Calculated properties

CoMn [P4/mmm, no. 123] | RPA@PBEsol (remark: doubtful: it includes the strain energy of another functional's geometry) | ΔEf 0.08 eV per atom
PbAs2O6 [P-31m, no. 162] | rMS-RPBEl (remark: doubtful: it includes the strain energy of another functional's geometry) | ΔEf -1.11 eV per atom
MgCd5O6 [P31m, no. 157] | DFT-PBEsol | ΔEf -1.28 eV per atom
Ga2SiSe [I-42d, no. 122] | PBEsol+D3 | ΔEf -0.22 eV per atom
K2PdSe2 [Cmc21, no. 36] | DFT-PBEsol | ΔEf -0.88 eV per atom
Sc2NiGaO6 [R3, no. 146] | optB88-vdW (remark: doubtful: it includes the strain energy of another functional's geometry) | ΔEf -2.67 eV per atom
CaYCu2Ga [Imm2, no. 44] | DFT-PBEsol | ΔEf -0.34 eV per atom
PbCdSn2TeSe3 [Fmmm, no. 69] | hybrid DFT (HSE06) (remark: doubtful: it includes the strain energy of another functional's geometry) | ΔEf -0.44 eV per atom
TiMo2S6 [P-31m] | DFT (LDA) (remark: doubtful: it includes the strain energy of another functional's geometry) | ΔEf -1.02 eV per atom
ordered Ge4CdSe0.5S2.5Te2 [Cm, no. 8] | DFT-PBEsol | ΔEf -0.23 eV per atom
Sc3Zr3VBi2 [P-62m, no. 189] | hybrid DFT (HSE06) | ΔEf -0.32 eV per atom
Pd4CuAgSn2 [P4/nmm, no. 129] | DFT (LDA) (remark: doubtful: it includes the strain energy of another functional's geometry) | ΔEf -0.39 eV per atom
La2Co4GeSb3 [P-4m2, no. 115] | SevenNet-0 (machine-learned potential) | ΔEf -0.59 eV per atom
BeZn3Se2Te2 [Pmm2, no. 25] | DFT-PBEsol | ΔEf -0.50 eV per atom
Ga4NAs2Sb [R3m, no. 160] | PET-OMat-S (machine-learned potential) | ΔEf -0.05 eV per atom
CsNaOsO4 [I-4, no. 82] | BLYP | ΔEf -1.64 eV per atom
Ag2ZnGeSe4 [Pmn21, no. 31] | PET-OMAD-S (machine-learned potential) | ΔEf -0.28 eV per atom
Pb2Zn2SSe3 [R3m] | MS-PBEl (remark: doubtful: it includes the strain energy of another functional's geometry) | ΔEf -0.44 eV per atom
ZnPb3S4 [R-3m, no. 166] | PET-OMAD-S (machine-learned potential) | ΔEf -0.51 eV per atom
IrZrTe4 [P2/m, no. 10] | OFR2 (remark: doubtful: it includes the strain energy of another functional's geometry) | ΔEf -0.55 eV per atom
C2P4O4Se3 [C2/c, no. 15] | optPBE-vdW (remark: doubtful: it includes the strain energy of another functional's geometry) | ΔEf -0.59 eV per atom
Ti3NbO8 [Cmmm, no. 65] | DFT (r2SCAN) | ΔEf -2.95 eV per atom
Pd7Cd [Fm-3m, no. 225] | RPA@r2SCAN | ΔEf -0.21 eV per atom
NbS2 [P63mc] | r2SCAN+D3(BJ) | ΔEf -1.24 eV per atom [measured: NbS2 (phase not stated): formation enthalpy -1.23 eV/atom (298.15 K)]